Relaxed structures from a DFT study of vanadium (V, which isn't a vacancy) on B's site in BAs (F-43m)

They can include metastable forms and reference structures, such as a clean host or a free molecule. Learned potentials proposed many of the starting structures, and made any amorphous part.

A periodic cell (As128B127V, net moment 2 μB), relaxed in r2SCAN:
256
Lattice="-9.5691 9.5691 9.5691 9.5691 -9.5691 9.5691 9.5691 9.5691 -9.5691" pbc="T T T"
B 9.555 7.18 -7.182
B 7.179 9.555 -7.18
As 8.375 5.979 -5.98
As 13.154 5.98 -5.98
As 5.978 8.375 -5.979
As 10.761 8.364 -5.978
As 8.364 10.761 -5.978
As 5.979 13.154 -5.98
B 4.789 4.789 -4.789
B 9.568 4.781 -4.781
B 14.351 4.784 -4.784
B 7.178 7.179 -4.789
B 11.959 7.175 -4.781
B 4.78 9.568 -4.781
B 7.175 11.959 -4.781
B 4.784 14.351 -4.784
As 3.593 3.593 -3.593
As 8.376 3.587 -3.587
As 13.154 3.588 -3.588
As 5.984 5.984 -3.59
As 10.764 5.978 -3.587
As 3.587 8.376 -3.587
As 8.373 8.373 -3.59
As 5.978 10.764 -3.587
As 3.588 13.154 -3.588
B 4.809 2.41 -2.409
B 9.57 2.39 -2.391
B 14.35 2.393 -2.393
B 2.41 4.809 -2.409
B 7.184 4.79 -2.395
B 11.959 4.784 -2.392
B 4.79 7.184 -2.395
B 9.57 7.178 -2.394
B 2.39 9.57 -2.39
B 7.178 9.57 -2.393
B 4.784 11.959 -2.392
B 2.393 14.35 -2.393
As 3.684 1.192 -1.19
As 8.375 1.195 -1.195
As 13.157 1.195 -1.195
As 17.86 1.168 -1.17
As 5.993 3.599 -1.195
As 10.765 3.587 -1.196
As 15.536 3.596 -1.193
As 1.192 3.685 -1.19
As 3.599 5.993 -1.195
As 8.377 5.983 -1.197
As 13.152 5.984 -1.196
As 1.195 8.375 -1.195
As 5.983 8.377 -1.197
As 3.587 10.765 -1.196
As 1.195 13.157 -1.195
As 5.984 13.152 -1.196
As 3.596 15.536 -1.193
B 4.808 -0.023 0.023
B 9.57 -0.001 0.001
B 14.354 -0.001 0.001
B 2.437 2.437 0.043
B 7.18 2.391 0.001
B 11.961 2.391 -0.001
B 16.722 2.403 0.002
B -0.023 4.808 0.023
B 4.798 4.798 -0.001
B 9.569 4.783 -0.002
B 14.344 4.791 -0.001
B 2.391 7.18 0.001
B 7.18 7.18 -0.002
B 11.957 7.179 -0.001
B -0.001 9.57 0.001
B 4.783 9.569 -0.002
B 2.391 11.961 -0.001
B 7.179 11.957 -0.001
B 4.792 14.344 -0.001
B -0.001 14.354 0
B 2.403 16.722 0.001
As 3.581 -1.201 1.201
As 8.375 -1.196 1.196
As 13.157 -1.196 1.196
As 5.992 1.195 1.207
As 10.766 1.195 1.195
As 15.545 1.192 1.206
As -1.201 3.581 1.201
As 3.614 3.613 1.212
As 8.375 3.588 1.197
As 13.156 3.588 1.196
As 1.195 5.992 1.207
As 5.988 5.988 1.198
As 10.764 5.978 1.193
As -1.196 8.375 1.196
As 3.588 8.375 1.197
As 8.373 8.373 1.194
As 1.195 10.766 1.195
As 5.977 10.764 1.193
As -1.196 13.158 1.196
As 3.587 13.156 1.196
As 1.191 15.546 1.205
As 1.18 1.181 1.276
B 4.783 -2.394 2.393
B 9.571 -2.39 2.39
B 14.357 -2.391 2.39
B 2.405 0 2.416
B 7.183 -0.003 2.399
B 11.962 0.001 2.391
B 0 2.405 2.416
B 4.791 2.388 2.401
B 9.57 2.388 2.39
B 14.349 2.39 2.395
B -2.394 4.784 2.393
B 2.388 4.791 2.401
B 7.178 4.784 2.393
B 11.959 4.781 2.39
B -0.003 7.183 2.399
B 4.784 7.178 2.393
B 9.566 7.17 2.386
B -2.39 9.571 2.389
B 2.388 9.57 2.39
B 7.17 9.566 2.386
B 0.001 11.962 2.391
B 4.781 11.959 2.39
B 2.39 14.349 2.394
B -2.391 14.357 2.39
As 8.371 -3.582 3.582
As 13.159 -3.585 3.585
As 5.98 -1.196 3.591
As 10.766 -1.193 3.586
As 3.597 1.193 3.602
As 8.376 1.195 3.591
As 13.155 1.195 3.591
As 1.193 3.597 3.602
As 5.984 3.589 3.593
As 10.765 3.583 3.585
As -1.196 5.98 3.591
As 3.589 5.984 3.593
As 8.373 5.978 3.589
As 13.158 5.976 3.586
As -3.582 8.371 3.582
As 1.195 8.376 3.591
As 5.978 8.373 3.589
As 10.764 8.362 3.578
As -1.193 10.766 3.586
As 3.583 10.765 3.585
As 8.362 10.764 3.578
As -3.585 13.159 3.585
As 1.195 13.156 3.591
As 5.976 13.158 3.586
B 9.571 -4.774 4.774
B 7.176 -2.392 4.785
B 11.964 -2.386 4.78
B -0.001 -0.001 4.783
B 4.792 0.001 4.794
B 9.571 0 4.786
B 2.393 2.393 4.788
B 7.179 2.39 4.788
B 11.96 2.39 4.785
B 0.001 4.792 4.794
B 4.784 4.784 4.787
B 9.57 4.775 4.777
B -2.392 7.176 4.785
B 2.39 7.179 4.788
B 7.175 7.175 4.785
B 11.956 7.168 4.779
B 9.546 9.546 4.761
B -4.773 9.571 4.773
B 0 9.571 4.786
B 4.775 9.57 4.777
B -2.386 11.964 4.779
B 2.39 11.96 4.785
B 7.168 11.956 4.779
As 8.356 -5.959 5.959
As 5.976 -3.586 5.98
As 10.764 -3.577 5.971
As 3.587 -1.196 5.981
As 8.372 -1.195 5.981
As 1.195 1.195 5.98
As 5.984 1.196 5.986
As 10.765 1.196 5.982
As -1.196 3.587 5.981
As 3.588 3.588 5.983
As 8.373 3.587 5.981
As -3.586 5.976 5.98
As 1.195 5.984 5.986
As 5.979 5.979 5.983
As 10.762 5.966 5.973
As -5.958 8.356 5.959
As -1.195 8.372 5.981
As 3.587 8.373 5.981
As 8.368 8.368 5.988
As -3.576 10.764 5.971
As 1.196 10.765 5.982
As 5.966 10.762 5.973
B 9.531 -7.133 7.135
B -7.132 9.529 7.135
B 7.167 -4.779 7.182
B 4.781 -2.39 7.179
B 9.568 -2.389 7.178
B 2.391 0 7.177
B 7.179 0.001 7.181
B 0 2.391 7.177
B 4.784 2.391 7.179
B 9.569 2.392 7.178
B -2.39 4.781 7.179
B 2.391 4.784 7.179
B 7.174 4.78 7.179
B -4.779 7.167 7.182
B 0.001 7.179 7.181
B 4.779 7.174 7.179
B 9.567 7.152 7.165
B -2.389 9.568 7.178
B 2.392 9.569 7.178
B 7.152 9.567 7.165
As 8.362 -3.578 8.375
As 1.195 -1.195 8.372
As 5.977 -1.193 8.374
As -1.195 1.195 8.372
As 3.586 1.196 8.373
As 8.374 1.197 8.374
As 1.195 3.586 8.373
As 5.977 3.586 8.374
As -1.193 5.977 8.374
As 3.586 5.977 8.374
As 8.363 5.976 8.377
As 10.74 8.292 8.396
As -3.578 8.362 8.375
As 1.197 8.374 8.374
As 5.975 8.362 8.377
B 7.17 -2.386 9.572
B -0.001 -0.001 9.567
B 4.782 0.002 9.569
B 2.39 2.39 9.568
B 7.178 2.393 9.568
B 0.002 4.782 9.569
B 4.78 4.78 9.57
B -2.386 7.17 9.572
B 2.393 7.178 9.568
B 7.177 7.177 9.582
As 5.978 -3.589 10.765
As 3.588 -1.197 10.763
As 1.195 1.195 10.763
As 5.983 1.196 10.762
As -1.197 3.588 10.764
As 3.586 3.586 10.762
As -3.589 5.978 10.765
As 1.196 5.983 10.762
As 5.977 5.977 10.762
As 8.379 8.382 10.751
B 4.784 -2.393 11.961
B 2.391 -0.001 11.958
B -0.001 2.391 11.958
B 4.789 2.394 11.954
B -2.393 4.783 11.961
B 2.394 4.789 11.954
As 3.598 1.195 13.145
As 1.195 3.598 13.146
B 2.41 2.409 14.329
As 1.191 1.191 15.453
V 1.115 1.117 18.017

A periodic cell (As128B127V, net moment 2 μB), relaxed in HSE06:
256
Lattice="-9.5425 9.5425 9.5425 9.5425 -9.5425 9.5425 9.5425 9.5425 -9.5425" pbc="T T T"
As 8.198 8.198 -8.198
B 9.541 7.105 -7.105
B 7.105 9.541 -7.105
As 8.348 5.927 -5.927
As 5.927 8.349 -5.928
B 4.769 4.769 -4.769
B 7.152 7.152 -4.762
B 9.542 4.748 -4.748
B 4.748 9.542 -4.748
As 3.577 3.577 -3.577
As 8.35 3.566 -3.566
As 13.115 3.582 -3.582
As 5.961 5.961 -3.572
As 10.733 5.962 -3.575
As 3.565 8.35 -3.566
As 8.348 8.348 -3.575
As 5.961 10.734 -3.575
As 3.582 13.115 -3.582
B 4.775 2.386 -2.386
B 9.542 2.378 -2.379
B 14.305 2.39 -2.39
B 2.386 4.775 -2.386
B 7.159 4.769 -2.383
B 11.925 4.773 -2.384
B 4.769 7.159 -2.383
B 9.542 7.157 -2.384
B 2.378 9.543 -2.379
B 7.157 9.542 -2.384
B 4.773 11.925 -2.384
B 2.39 14.305 -2.39
As 3.587 1.193 -1.193
As 8.35 1.19 -1.19
As 13.118 1.194 -1.194
As 1.193 3.587 -1.193
As 5.968 3.581 -1.191
As 10.734 3.578 -1.192
As 3.581 5.968 -1.191
As 8.351 5.965 -1.192
As 1.19 8.35 -1.19
As 5.965 8.351 -1.192
As 3.577 10.734 -1.192
As 1.194 13.118 -1.194
V 0 0.001 0
B 4.777 0 0
B 9.542 0 0
B 14.308 0 0
B 2.437 2.437 0.001
B 7.158 2.386 0
B 11.927 2.386 0
B 0 4.777 0
B 4.794 4.794 0
B 9.542 4.771 0
B 2.385 7.158 0
B 7.164 7.164 0
B 0 9.542 0
B 4.771 9.542 0
B 2.386 11.927 0
B 0 14.308 0
As 3.587 -1.193 1.193
As 8.35 -1.19 1.19
As 13.118 -1.194 1.194
As 5.967 1.194 1.194
As 10.735 1.19 1.19
As 15.498 1.193 1.193
As -1.193 3.587 1.193
As 3.615 3.615 1.194
As 8.35 3.578 1.192
As 13.117 3.581 1.191
As 1.194 5.967 1.194
As 5.977 5.977 1.192
As 10.734 5.965 1.192
As -1.19 8.35 1.19
As 3.577 8.351 1.192
As 8.352 8.353 1.192
As 1.19 10.735 1.19
As 5.965 10.734 1.192
As -1.195 13.118 1.194
As 3.581 13.117 1.191
As 1.193 15.498 1.193
As 1.345 1.345 1.345
B 4.775 -2.386 2.386
B 9.542 -2.378 2.378
B 14.305 -2.39 2.39
B 2.437 0.001 2.438
B 7.158 0 2.386
B 11.927 0 2.386
B 0.001 2.437 2.437
B 4.78 2.39 2.39
B 9.542 2.378 2.378
B 14.31 2.386 2.386
B -2.386 4.775 2.386
B 2.39 4.78 2.39
B 7.16 4.773 2.384
B 11.926 4.769 2.383
B 0 7.158 2.386
B 4.773 7.16 2.384
B 9.543 7.157 2.384
B -2.379 9.543 2.378
B 2.378 9.542 2.378
B 7.157 9.543 2.384
B 0 11.927 2.386
B 4.769 11.926 2.383
B -2.39 14.305 2.39
B 2.386 14.31 2.386
As 3.577 -3.577 3.577
As 8.35 -3.566 3.566
As 13.115 -3.582 3.582
As 1.193 -1.193 3.587
As 5.968 -1.191 3.581
As 10.734 -1.192 3.578
As -1.193 1.193 3.587
As 3.615 1.194 3.615
As 8.35 1.192 3.578
As 13.117 1.191 3.581
As -3.577 3.577 3.577
As 1.194 3.615 3.615
As 5.97 3.582 3.582
As 10.735 3.566 3.566
As -1.191 5.968 3.581
As 3.582 5.97 3.582
As 8.351 5.962 3.575
As -3.566 8.35 3.566
As 1.192 8.351 3.578
As 5.961 8.351 3.575
As -1.192 10.734 3.578
As 3.566 10.735 3.566
As -3.582 13.115 3.582
As 1.191 13.117 3.581
B 9.542 -4.748 4.748
B 9.543 4.748 4.748
B -4.748 9.542 4.748
B 4.748 9.543 4.748
B 4.769 -4.769 4.769
B 2.386 -2.386 4.775
B 7.159 -2.383 4.769
B 11.925 -2.384 4.773
B 0 0 4.777
B 4.794 0 4.794
B 9.542 0 4.771
B -2.386 2.386 4.775
B 2.39 2.39 4.78
B 7.16 2.384 4.773
B 11.926 2.383 4.769
B -4.769 4.769 4.769
B 0 4.794 4.794
B 4.773 4.773 4.773
B -2.383 7.159 4.769
B 2.384 7.16 4.773
B 7.156 7.156 4.767
B 0 9.542 4.771
B -2.384 11.925 4.773
B 2.383 11.926 4.769
As 8.348 -5.927 5.927
As 10.736 5.927 5.927
As -5.927 8.348 5.927
As 5.927 10.736 5.927
As 5.961 -3.572 5.961
As 10.734 -3.575 5.962
As 3.581 -1.191 5.968
As 8.351 -1.192 5.965
As 1.194 1.194 5.967
As 5.977 1.192 5.977
As 10.734 1.192 5.965
As -1.191 3.581 5.968
As 3.582 3.582 5.97
As 8.351 3.575 5.962
As -3.572 5.961 5.961
As 1.192 5.977 5.977
As 5.966 5.966 5.966
As 8.35 8.35 5.956
As -1.192 8.351 5.965
As 3.575 8.351 5.962
As -3.575 10.734 5.962
As 1.192 10.734 5.965
B 9.541 -7.105 7.105
B 9.544 7.105 7.105
B -7.105 9.541 7.105
B 7.105 9.544 7.105
B 7.152 -4.762 7.152
B 4.769 -2.383 7.159
B 9.542 -2.384 7.157
B 2.385 0 7.158
B 7.164 0 7.164
B 0 2.386 7.158
B 4.773 2.384 7.16
B 9.542 2.384 7.157
B -2.383 4.769 7.159
B 2.384 4.773 7.16
B 7.156 4.767 7.156
B -4.762 7.152 7.152
B 0 7.164 7.164
B 4.767 7.156 7.156
B -2.384 9.542 7.157
B 2.384 9.543 7.157
As 8.197 -8.197 8.197
As -8.198 8.197 8.197
As 5.927 -5.927 8.348
As 3.565 -3.566 8.35
As 8.348 -3.575 8.348
As 1.19 -1.19 8.35
As -1.19 1.19 8.35
As -3.566 3.566 8.35
As -5.927 5.927 8.348
As 8.349 5.956 8.349
As -3.576 8.348 8.348
As 5.956 8.35 8.35
As 5.965 -1.192 8.351
As 3.577 1.192 8.351
As 8.352 1.192 8.353
As 1.192 3.578 8.351
As 5.961 3.575 8.351
As -1.192 5.965 8.351
As 3.575 5.962 8.351
As 1.192 8.353 8.353
B 7.105 -7.105 9.541
B 4.748 -4.748 9.542
B 2.378 -2.378 9.542
B 7.157 -2.384 9.542
B 0 0 9.542
B 4.771 0 9.542
B -2.379 2.378 9.543
B 2.378 2.378 9.542
B 7.157 2.384 9.543
B -4.748 4.748 9.542
B 4.748 4.748 9.543
B 0 4.771 9.542
B -7.105 7.105 9.541
B 7.105 7.105 9.544
B -2.384 7.157 9.542
B 2.384 7.157 9.543
As 5.961 -3.575 10.734
As 3.577 -1.192 10.734
As 1.19 1.19 10.735
As 5.965 1.192 10.734
As -1.192 3.578 10.734
As 3.565 3.566 10.735
As 5.927 5.927 10.736
As -3.575 5.962 10.734
As 1.192 5.965 10.734
B 4.773 -2.384 11.925
B 2.385 0 11.927
B 0 2.386 11.927
B 4.769 2.383 11.926
B -2.384 4.773 11.925
B 2.383 4.769 11.926
As 3.582 -3.582 13.115
As 1.194 -1.194 13.118
As -1.194 1.194 13.118
As 3.581 1.191 13.117
As -3.582 3.582 13.115
As 1.191 3.581 13.117
B 2.39 -2.39 14.305
B 0 0 14.308
B -2.39 2.39 14.305
B 2.386 2.386 14.31
As 1.193 1.193 15.498

A periodic cell (As128B127V, charge -1, net moment 3 μB), relaxed in r2SCAN:
256
Lattice="-9.5691 9.5691 9.5691 9.5691 -9.5691 9.5691 9.5691 9.5691 -9.5691" pbc="T T T"
B 7.123 9.491 -7.123
As 5.943 8.359 -5.943
B 9.564 4.772 -4.774
B 7.177 7.166 -4.776
B 4.762 9.567 -4.763
As 8.372 3.58 -3.582
As 5.979 5.974 -3.583
As 10.763 5.978 -3.589
As 3.575 8.371 -3.575
As 8.374 8.362 -3.58
As 5.972 10.763 -3.579
As 3.586 13.157 -3.587
B 9.567 2.387 -2.389
B 2.391 4.781 -2.391
B 7.176 4.779 -2.387
B 11.958 4.785 -2.393
B 4.783 7.175 -2.389
B 9.57 7.171 -2.386
B 2.385 9.57 -2.385
B 7.178 9.567 -2.39
B 4.782 11.962 -2.388
B 2.394 14.355 -2.394
As 8.37 1.194 -1.194
As 1.2 3.577 -1.2
As 5.979 3.585 -1.195
As 10.763 3.587 -1.196
As 3.59 5.979 -1.195
As 8.373 5.977 -1.193
As 1.193 8.375 -1.193
As 5.981 8.372 -1.194
As 3.586 10.766 -1.193
As 1.197 13.16 -1.197
B 4.781 -0.001 0
B 9.567 0 0.001
B 2.421 2.405 0
B 7.175 2.391 0.002
B 11.959 2.39 -0.001
B 0.021 4.804 -0.021
B 4.796 4.794 0.004
B 9.568 4.782 0.002
B 2.397 7.182 -0.001
B 7.181 7.18 0.002
B -0.001 9.57 0.001
B 4.786 9.571 0
B 2.39 11.963 0
B 0 14.356 0
V -1.094 1.093 1.094
As 8.37 -1.195 1.195
As 1.29 1.226 1.226
As 5.978 1.194 1.195
As 10.763 1.194 1.195
As 15.473 1.186 1.187
As 3.603 3.599 1.192
As 8.372 3.586 1.196
As 13.148 3.596 1.195
As -1.187 3.664 1.187
As 1.206 5.989 1.195
As 5.988 5.986 1.197
As 10.762 5.983 1.198
As -1.195 8.374 1.195
As 3.591 8.376 1.196
As 8.374 8.374 1.198
As 1.194 10.767 1.195
As 5.982 10.765 1.197
As -1.195 13.159 1.195
As 3.59 13.157 1.194
As 1.206 15.553 1.185
As -1.227 17.847 1.227
B 9.567 -2.389 2.388
B 2.422 0 2.406
B 7.175 0.001 2.392
B 11.959 -0.002 2.391
B 0.076 2.445 2.446
B 4.788 2.394 2.394
B 9.569 2.388 2.389
B 14.338 2.402 2.403
B -2.403 4.799 2.403
B 2.402 4.792 2.392
B 7.18 4.785 2.393
B 11.956 4.786 2.394
B 0.001 7.178 2.391
B 4.789 7.181 2.393
B 9.569 7.178 2.395
B -2.39 9.568 2.389
B 2.388 9.57 2.388
B 7.177 9.57 2.393
B -0.002 11.961 2.392
B 4.783 11.961 2.389
B -2.395 14.349 2.394
B 2.39 14.353 2.386
B -0.001 16.716 2.406
As 8.372 -3.583 3.581
As 1.2 -1.201 3.578
As 5.979 -1.195 3.586
As 10.763 -1.197 3.588
As 3.603 1.191 3.6
As 8.372 1.196 3.587
As 13.148 1.194 3.597
As -3.589 3.588 3.589
As 1.209 3.625 3.626
As 5.983 3.588 3.589
As 10.761 3.584 3.585
As -1.195 5.989 3.597
As 3.594 5.985 3.59
As 8.375 5.978 3.589
As -3.585 8.376 3.585
As 1.196 8.374 3.588
As 5.982 8.374 3.59
As -1.197 10.765 3.587
As 3.582 10.765 3.581
As -3.589 13.154 3.589
As 1.194 13.158 3.586
As -1.193 15.534 3.6
As -1.187 1.186 3.665
B 9.565 -4.775 4.773
B 2.391 -2.392 4.782
B 7.176 -2.388 4.78
B 11.958 -2.394 4.786
B 0.021 -0.022 4.804
B 4.796 0.003 4.795
B 9.568 0.002 4.783
B -2.403 2.402 4.8
B 2.402 2.391 4.793
B 7.18 2.392 4.786
B 11.956 2.393 4.787
B -4.785 4.784 4.785
B 0.001 4.806 4.807
B 4.789 4.786 4.787
B 9.576 4.777 4.778
B -2.394 7.181 4.787
B 2.393 7.179 4.786
B 7.183 7.178 4.785
B -4.779 9.562 4.778
B -0.003 9.569 4.783
B 4.774 9.573 4.773
B -2.393 11.957 4.786
B 2.387 11.961 4.78
B -4.787 14.349 4.787
As 5.978 -3.584 5.975
As 10.763 -3.59 5.979
As 3.59 -1.195 5.98
As 8.373 -1.193 5.978
As 1.206 1.194 5.989
As 5.988 1.196 5.987
As 10.762 1.197 5.983
As -1.195 3.596 5.99
As 3.594 3.589 5.986
As 8.375 3.588 5.978
As -3.589 5.982 5.983
As 1.197 5.993 5.994
As 5.986 5.981 5.982
As 10.761 5.976 5.977
As -5.978 8.376 5.977
As -1.198 8.375 5.983
As 3.589 8.374 5.979
As 8.384 8.362 5.985
As -3.59 10.762 5.978
As 1.192 10.764 5.978
As 5.968 10.761 5.966
As -5.982 13.151 5.982
As 3.583 13.159 5.975
B 7.162 9.569 7.147
B 7.177 -4.777 7.167
B 4.783 -2.39 7.176
B 9.57 -2.387 7.171
B 2.397 -0.002 7.183
B 7.181 0.001 7.181
B 0.001 2.39 7.179
B 4.789 2.392 7.182
B 9.569 2.394 7.178
B -2.394 4.786 7.181
B 2.393 4.785 7.18
B 7.183 4.784 7.178
B -4.787 7.174 7.175
B -0.002 7.183 7.184
B 4.787 7.177 7.178
B 9.608 7.18 7.18
B -7.181 9.529 7.181
B -2.395 9.568 7.178
B 2.386 9.567 7.171
B -4.785 11.954 7.178
B 4.776 11.96 7.167
As 5.943 -5.944 8.36
As 3.575 -3.576 8.372
As 8.374 -3.58 8.363
As 1.193 -1.194 8.375
As 5.981 -1.195 8.373
As -1.195 1.194 8.375
As 3.591 1.195 8.377
As 8.374 1.197 8.375
As -3.585 3.584 8.377
As 1.196 3.587 8.375
As 5.982 3.589 8.375
As -5.978 5.976 8.377
As -1.198 5.983 8.376
As 3.589 5.978 8.375
As 8.384 5.984 8.363
As -8.417 8.416 8.417
As -3.592 8.371 8.372
As 1.193 8.375 8.376
As 5.991 8.368 8.369
As -5.985 10.753 8.363
As 3.579 10.763 8.363
B 7.123 -7.124 9.493
B -7.181 7.18 9.53
B 4.765 9.547 9.548
B 4.762 -4.763 9.568
B 2.385 -2.386 9.571
B 7.178 -2.391 9.568
B -0.001 0 9.571
B 4.786 -0.001 9.572
B -2.39 2.388 9.569
B 2.388 2.387 9.571
B 7.177 2.392 9.571
B -4.778 4.777 9.562
B -0.003 4.782 9.57
B 4.774 4.772 9.573
B 7.163 7.146 9.569
B -2.395 7.178 9.569
B 2.386 7.171 9.568
As 5.972 -3.58 10.764
As 3.585 -1.194 10.767
As 1.194 1.194 10.767
As 5.982 1.196 10.766
As -1.197 3.586 10.766
As 3.582 3.58 10.766
As -3.59 5.978 10.763
As 1.192 5.977 10.765
As 5.969 5.965 10.761
As -5.986 8.362 10.754
As 3.579 8.363 10.764
B 4.782 -2.388 11.963
B 2.39 -0.001 11.964
B -0.002 2.391 11.962
B 4.783 2.388 11.962
B -2.393 4.785 11.958
B 2.387 4.779 11.962
B -4.785 7.178 11.955
B 4.776 7.166 11.961
As 3.586 -3.587 13.158
As 1.197 -1.198 13.161
As -1.195 1.194 13.16
As 3.59 1.193 13.158
As -3.589 3.588 13.155
As 1.194 3.586 13.159
As -5.982 5.981 13.152
As 3.583 5.974 13.159
B -4.787 4.786 14.349
B 2.394 -2.395 14.356
B 0 -0.001 14.357
B -2.395 2.394 14.35
B 2.39 2.385 14.354
As -1.193 3.599 15.535
As 1.206 1.184 15.554
B -0.001 2.405 16.716
As -1.227 1.226 17.848
